Computed values

formula	symmetry	functional	result
Sr₂PdBi₂	C2/m	r2SCAN+rVV10	Pd–Bi nearest-neighbor distance 2.78 Å; Sr–Bi nearest-neighbor distance 3.39 Å
Na₂LiScCl₆	R3	DFT (r2SCAN)	Sc–Cl nearest-neighbor distance 2.48 Å; Li–Cl nearest-neighbor distance 2.51 Å; Na–Cl nearest-neighbor distance 2.75 Å
Rb₃Hg₂F₉	P-3m1	DFT (r2SCAN)	Hg–F nearest-neighbor distance 2.11 Å; Rb–F nearest-neighbor distance 3.04 Å
BiAm₃O₃	C2/m	DFT (r2SCAN)	Am–O nearest-neighbor distance 2.26 Å; Bi–Am nearest-neighbor distance 3.36 Å
Sr₂NiF₆	P4₂/mnm	r2SCAN+U	Ni–F nearest-neighbor distance 2.03 Å; Sr–F nearest-neighbor distance 2.38 Å
Cs₂SrPuO₆	Fm-3m	DFT (r2SCAN)	Pu–O nearest-neighbor distance 1.97 Å; Sr–O nearest-neighbor distance 2.54 Å; Cs–O nearest-neighbor distance 3.20 Å
Zr2MnGa	P4/mmm	DFT (r2SCAN)	Zr–Ga nearest-neighbor distance 2.93 Å; Zr–Mn nearest-neighbor distance 2.96 Å
Ba₂BiCu₄O₈	Cmmm	DFT (r2SCAN)	Cu–O nearest-neighbor distance 1.81 Å; Bi–O nearest-neighbor distance 2.49 Å; Ba–O nearest-neighbor distance 2.77 Å
Li₃VCl₆	C2	r2SCAN+U	V–Cl nearest-neighbor distance 2.39 Å; Li–Cl nearest-neighbor distance 2.48 Å
Rb4Ce3BiS8	R-3m	r2SCAN+rVV10	Bi–S nearest-neighbor distance 2.86 Å; Ce–S nearest-neighbor distance 2.87 Å; Rb–S nearest-neighbor distance 3.33 Å
Zr₄Ru₃Cu	Pmmm	DFT (r2SCAN)	Zr–Cu nearest-neighbor distance 2.82 Å; Zr–Ru nearest-neighbor distance 2.82 Å
Ta4Nb3Co6	R-3m	DFT (r2SCAN)	NN Co–Co separation 2.41 Å; Nb–Co nearest-neighbor distance 2.52 Å; NN Ta–Ta separation 2.63 Å
Ba₄Cu	Pm-3m	DFT (r2SCAN)	Ba–Cu nearest-neighbor distance 3.26 Å; NN Ba–Ba separation 4.61 Å
Rb₂PaI₈	C2/m	r2SCAN+rVV10	Pa–I nearest-neighbor distance 2.94 Å; NN I–I separation 3.26 Å; Rb–I nearest-neighbor distance 3.50 Å
Y₁₀Ga₃Bi₃	P-62m	DFT (r2SCAN)	Y–Ga nearest-neighbor distance 3.03 Å; Y–Bi nearest-neighbor distance 3.06 Å; NN Y–Y separation 3.11 Å
Ba₂La₃NpN₆	C2/m	DFT (r2SCAN)	Np–N nearest-neighbor distance 2.15 Å; La–N nearest-neighbor distance 2.38 Å; Ba–N nearest-neighbor distance 2.82 Å
Mn₃CoAl₄	P4/mmm	DFT (r2SCAN)	Co–Al nearest-neighbor distance 2.44 Å; Mn–Al nearest-neighbor distance 2.64 Å
BiScIrO₆	P-31c	DFT (r2SCAN)	Ir–O nearest-neighbor distance 1.93 Å; Sc–O nearest-neighbor distance 2.09 Å; Bi–O nearest-neighbor distance 2.35 Å
Sr₂Pd₄PtBi₃	P-4m2	DFT (r2SCAN)	Pd–Bi nearest-neighbor distance 2.67 Å; Pd–Pt nearest-neighbor distance 2.74 Å; Sr–Pd nearest-neighbor distance 3.46 Å
Sr₆Au₅Sn	Immm	DFT (r2SCAN)	Sr–Au nearest-neighbor distance 3.29 Å; Sr–Sn nearest-neighbor distance 3.37 Å
LaPtIn₂	Cmcm	DFT (r2SCAN)	Pt–In nearest-neighbor distance 2.80 Å; La–Pt nearest-neighbor distance 3.11 Å
PbGeO3	Pm-3m	DFT (r2SCAN)	Ge–O nearest-neighbor distance 1.92 Å; Pb–O nearest-neighbor distance 2.72 Å
D019 Ti₃In	-	DFT (r2SCAN)	NN Ti–Ti separation 2.92 Å; Ti–In nearest-neighbor distance 2.94 Å
TiCuGaAl	Pmmm	DFT (r2SCAN)	Cu–Al nearest-neighbor distance 2.69 Å; Ti–Ga nearest-neighbor distance 2.69 Å
PdRuO₄	P2₁/c	DFT (r2SCAN)	Ru–O nearest-neighbor distance 1.95 Å; Pd–O nearest-neighbor distance 1.99 Å
TiBrCl₃	Pmn2₁	r2SCAN+rVV10	Ti–Cl nearest-neighbor distance 2.18 Å; Ti–Br nearest-neighbor distance 2.32 Å
Y2Ag2Sn	P4/mbm	DFT (r2SCAN)	NN Ag–Ag separation 2.76 Å; Y–Ag nearest-neighbor distance 2.97 Å; Ag–Sn nearest-neighbor distance 3.07 Å
K₃SmTm₂S₆	C2/m	r2SCAN+rVV10	Tm–S nearest-neighbor distance 2.72 Å; Sm–S nearest-neighbor distance 2.80 Å; K–S nearest-neighbor distance 3.12 Å
SrAg₃Ga₃	P2₁/m	DFT (r2SCAN)	NN Ga–Ga separation 2.53 Å; Ag–Ga nearest-neighbor distance 2.56 Å; Sr–Ga nearest-neighbor distance 3.34 Å
Nb₂Ir₂GaBi	I-42d	DFT (r2SCAN)	Nb–Ir nearest-neighbor distance 2.57 Å; Ir–Ga nearest-neighbor distance 2.62 Å; Ir–Bi nearest-neighbor distance 2.72 Å
Rb₂TlAlO₄	I-4	DFT (r2SCAN)	Al–O nearest-neighbor distance 1.77 Å; Tl–O nearest-neighbor distance 2.14 Å; Rb–O nearest-neighbor distance 2.78 Å
K₂SrInCl₅	Cmc2₁	r2SCAN+rVV10	In–Cl nearest-neighbor distance 2.81 Å; Sr–Cl nearest-neighbor distance 2.84 Å; K–Cl nearest-neighbor distance 3.02 Å